Calculated properties

Compound & Space group & System & Theory & Remark & Isotropic ⁷³Ge hyperfine coupling a [MHz] & Axial ⁷³Ge hyperfine coupling b (A∥ = a + 2b) [MHz] \\
\hline
rutile germanium(IV) oxide & No. 136 & pair made of an As-on-Ge substitution and a Ge vacancy defect ($\mathrm{As_{Ge}}$–$\mathrm{Vac_{Ge}}$), charge -2, spin 1/2, about C1 symmetry, nucleus: Ge with 6 O at 1.87 to 1.92 Å, 1.92 Å from the atom with the most spin & DD-PBE0 on HSE06 geometries & the isotropic part lacks core polarization & 10.9 & 0.27 \\